Simulation summary

Si(100)-2×1 saturated with one OH and one H per dimer (OH groups aligned on one side of the row), band of the bend of OH bonded to Si (one mode per cell) at the reacting site after the step O-H* + MoO2Cl2 → O-MoO2Cl* + HCl, 1.2 nm² cell; PBEsol (remark: not checked against measurements; the product may have lower forms); out-of-plane IR intensity per cell 120 km/mol
zinc-blende BN, V_{N}, charge +2, spin 1/2, about Td symmetry, nucleus: N with 4 B at 1.54 to 1.57 Å, 3.78 Å from the atom with the most spin, mean of 12 alike; r²SCAN on HSE06 geometries (remark: in a test radical the isotropic part was over 25% off the all-electron value); isotropic part of the nitrogen-14 hyperfine tensor 1.14 MHz; b(¹⁴N) in A∥ = a + 2b 0.16 MHz
gas-phase reaction BCl3 + H2S → BCl2(SH) + HCl; r²SCAN-D4//PBE0-D3(BJ) (remark: not checked against measurements); enthalpy change of the reaction at 298 K 5.9 kJ mol⁻¹
gaseous TiF(NMe2), name: (dimethylamido)fluorotitanium; ωB97X-D3(BJ); Hirshfeld charge on Ti 0.46 e; Hirshfeld charge on F -0.32 e; Hirshfeld group charge q(NMe₂) -0.14 e; integrated spin density on the Ti atom (Hirshfeld partitioning) 1.93; integrated spin density on the F atom (Hirshfeld partitioning) 0.02; Hirshfeld spin population of the NMe2 group 0.06
amorphous In-Ga-Zn-O (In:Ga:Zn = 3:1:2), In atom (neighbours O at 2.09, 2.12, 2.15, 2.20 and 2.32 Å; nearest metal Zn at 2.86 Å; 3.5 Å from the defect) at interstitial H (charge +1; as a hydroxyl; nearest metals Zn at 2.3 Å, Zn at 2.5 Å, Zn at 2.5 Å, In at 2.6 Å and In at 2.7 Å); r2SCAN (remark: not checked against measurements; a learned potential made the glass; without the cell's charged background, about 0.2 eV higher per unit of positive charge; with the core hole its sign may differ); initial-state In 1s core-level binding energy shift relative to the In average in the defect-free film 0.27 eV; initial-state ΔBE(In 1s) vs. the same atom without the defect -0.27 eV
CoSi thermal ALD recipe (first pulse: Co(acac)2, second pulse: SiH3Cl, substrate: Co/Si-terminated CoSi(100)), doses: 10 Pa for 2 s then 100 Pa for 10 s, with 5 s purges, acac: acetylacetonate; a mean-field microkinetic model on RPBE//rev-vdW-DF2 (worse than guessing on published processes) (remark: this model missed its lab check; growth from the precursor alone may be false; the model has no sink for the precursor's carbon, so any that stays limits growth; some by-products' volatility is assumed; no growth of CoSi; that may be false, as this functional puts deposition too far uphill); net GPC (Co, 400 °C) 0.00 atoms/nm²; net GPC (Si, 400 °C) 0.00 atoms/nm²
monoclinic HfO2 (space group P21/c), interstitial Ti, charge +1, spin 1/2, about Ci symmetry, nucleus: Hf with 7 O at 2.03 to 2.24 Å, 3.3 Å from the atom with the most spin, mean of 2 alike; r²SCAN on HSE06 geometries (remark: hardly checked against measurements for such a metal; the isotropic part lacks core polarization); ¹⁷⁷Hf isotropic hyperfine parameter a_iso 2.26 MHz; b(¹⁷⁷Hf) in A∥ = a + 2b 0.17 MHz
hydroxylated monoclinic ZrO2(-111), with 4.5 bridging OH per nm², reaction C2H3O2* + H2 → AcOH + H* at a full inhibitor layer of acetic acid (bound by AcOH + OH* → C2H3O2* + H2O; 4.5 per nm²), 1.33 nm² cell; r²SCAN+rVV10 (remark: this method missed its lab check on layers' densities and losses; an unconfirmed saddle); reaction barrier from the adsorbed state 1.16 eV; transition-state energy relative to the separated reactants 0.94 eV
zirconium-doped P6₃mc ZnO with 2.08% substitution on the zinc sublattice (8.8×10²⁰ dopant atoms/cm³), periodic array of neutral dopants, at the undoped r2SCAN lattice, no spin-orbit coupling; r2SCAN (remark: not checked against measurements); free electrons per dopant 2
polar Pca2₁ Hf0.5Zr0.5O2 containing Sr on 9.38% of cation sites together with compensating O-site vacancies on 4.69% of O sites, stress-free, one quasi-random Zr15Hf14Sr3O61 cell; r²SCAN+rVV10; mean Born effective charge on Sr atoms 2.61 e; mean Born effective charge on Hf atoms 5.16 e; mean Born effective charge on Zr atoms 5.27 e; mean Born effective charge on O atoms -2.61 e
AlTi3 (space group No. 194), chemical (antisite) disorder, long-range order parameter 0.75, where 1 is ordered and 0 random, atoms at rest, averaged over directions; LDA + Kubo-Greenwood on PBEsol geometries (remark: not checked against measurements; unreliable and perhaps mostly an artifact, as the method gives even the perfect crystal a sizable resistivity; the host has few or slow carriers, so it may be off severalfold); electrical resistivity in the T → 0 limit 183 uOhm cm
Pt substituting for one Mo atom 2.3 Å beneath the stepped Mo(321) surface; rev-vdW-DF2; Pt z-coordinate relative to the top atoms of the clean slab (positive towards vacuum) -2.43 Å; deviation of the platinum atom from the regular lattice position 0.12 Å; minimum Pt–Mo interatomic distance 2.71 Å; Bader net atomic charge Q(Pt) -1.10 e; largest shift in a host atom's position 0.15 Å
HF2⁻ attack on a GeH(SiH3)F-SiH3 cluster representing SiGe with Ge–Si bond rupture in aqueous medium, 3 further explicit waters, etchant at 1 mol/L, associative path; ωB97M-V/C-PCM//B3LYP-D4 (remark: this method missed its lab check; the change with temperature is unreliable; rough, as its top isn't a saddle; ωB97M-V's barriers for Ge and SiGe are far above those from measured etch rates); log10 of the Eyring rate constant per bond (s⁻¹) at 80 °C and 1 M etchant -9.8
Heusler Ni2ZrIn (space group Fm-3m); RPBE + Boltzmann transport with electron-phonon scattering (remark: the same calculation in r2SCAN missed its lab check); resistivity due to electron-phonon scattering at 295 K 45.7 uOhm cm; λ_mfp at 295 K, from ρλ/ρe-ph 2.37 nm
reaction H2* → 2 H* on Si-terminated CoSi2(111) precovered with 2.0 Co(Cp) per nm², 1.49 nm² cell; RPBE//rev-vdW-DF2 (remark: not checked against measurements); reaction energy with each species adsorbed separately -0.27 eV
first-order saddle point on the gas-phase ligand-exchange pathway from MoF6 + AlCl3 to MoClF5 + AlCl2F, singlet path, step 2 of 2; ωB97X-D3(BJ); r(Al–F) for the bond made in the reaction 1.67 Å; Mayer bond index of the Al-F bond that the reaction creates 1.00
reaction Ni(dmap)2* → Ni(dmap)* + dmap* on Ni(111), dmap: 1-dimethylamino-2-propoxide; harmonic transition-state theory on optB88-vdW//rev-vdW-DF2 (remark: the same calculation in rev-vdW-DF2 missed its lab check on barriers; DFT didn't follow the whole path); log10(k1/s⁻¹), forward step, T = 200 °C 4.2; log10(k1/s⁻¹), forward step, T = 300 °C 5.8; log10(k1/s⁻¹), forward step, T = 400 °C 6.8; log10 of the site-normalized backward rate constant in s⁻¹ at unit coverages, 300 °C 2.4; log10 of the reaction probability per gas-surface collision at 300 °C 0.0
Pd5InP (space group P4/mmm), r2SCAN structure; r²SCAN + SOC; ρλ along the a axis at constant λ 36.6 ×10⁻¹⁶ Ω m²; ρ₀λ product along c (constant mean free path approximation) 22.1 ×10⁻¹⁶ Ω m²; ρλ product (constant mean free path, from the direction-averaged conductivity) 30.0 ×10⁻¹⁶ Ω m²
diffusion of the Ni self-interstitial along the coincidence interface of Si-terminated NiSi2(111) with Si-terminated 3C-SiC(111), matched at 9:13 surface cells, rotated by 13.9°, SiC strained by 2.9% and 2.9%; PBEsol (remark: the same calculation in r2SCAN missed its lab check; an idealized interface; the defect's lowest form includes an antisite, and might come apart); defect segregation energy, E_seg, from the NiSi2 bulk to the boundary (negative for attraction) -1.49 eV
gas-phase reaction YCp2(OiPr) → YCp2 + OiPr; a collision-limit estimate on CCSD(T)//PBE0-D3(BJ) (remark: not checked against measurements; the program warned about an electronic state); maximum possible log10 k∞ at 200 °C, k∞ in s⁻¹ -35.5; maximum possible log10 k∞ at 300 °C, k∞ in s⁻¹ -25.9; maximum possible log10 k∞ at 400 °C, k∞ in s⁻¹ -19.2
oxygen vacancy (V_O) in amorphous indium gallium zinc oxide with In:Ga:Zn = 2:3:1, 174-atom sample no. 1; HISS (remark: a learned potential made the glass; not checked against measurements); Ec − E(+2/0), lowest-energy site for each charge state 0.19 eV
amorphous In-Ga-Zn-O (In:Ga:Zn = 3:1:1), 13 O atoms (those within 4 Å of the defect) at interstitial H (charge -1; as H on metal; nearest metals In at 1.8 Å, Ga at 1.8 Å, In at 3.1 Å, Ga at 3.1 Å and In at 3.4 Å); r2SCAN (remark: not checked against measurements; a learned potential made the glass; usually not the lowest form at this charge; without the cell's charged background, about 0.2 eV higher per unit of positive charge); mean O 1s binding energy shift in the initial-state approximation, relative to the same atoms without the defect -0.27 eV
MoH2Cl3⁺ (rearranged) + Cl + 2e⁻ channel in the electron ionization of gas-phase MoH2Cl4; r²SCAN-D4//ωB97X-D3(BJ) (remark: not checked against measurements; the neutral has a lower form); 0 K thermochemical limit for the reaction 10.48 eV
single W atom on freestanding 1H-MoSe2 monolayer with two adjacent Se column vacancies (four Se atoms missing); rev-vdW-DF2 on r²SCAN+rVV10 geometries (remark: not checked against measurements; a trap on the path costs more to leave; leaving the opening costs more); penetration barrier through the sheet from the landing site 0.84 eV